Computed values

| formula | space group | case | functional | offset of the empty surface band minimum below the bulk CBM [eV] | direction-averaged surface stress (tensile positive) [N/m] |
|---|---|---|---|---|---|
| Sr₃WO₆ | C2/m, no. 12 | (110) face, top layer half a plane of Sr, then O | DFT (r2SCAN) | 0.37 | 1.0 |
| α-Ca₃Al₂N₄ | - | (010) face, top layer N, then CaAl | DFT (r2SCAN) | 1.23 | 0.0 |